With DFT (PBE), we obtain for Ag2Ni3Sn2 in Cm, No. 8 (-4.5% biaxial strain in the (010) plane) an electronic density of states near the Fermi level (within about 0.2 eV) of 0.574 states/eV per atom.